- Bi3SbTe6 (space group P2_1/m), Te-site vacancy: the study of a defect in HSE06 (with r2SCAN+rVV10's lattice and size correction) HSE06 energy separation between the deepest tellurium vacancy level and the nearer band edge 0.26 eV, HSE06 donor charge transition level below the conduction band minimum 0.26 eV